| Formula | Space group | Theory | Formation energy from the elements [eV/atom] |
|---|---|---|---|
| Au4Bi4O4Se3S | Imm2 | PBEsol | -0.65 |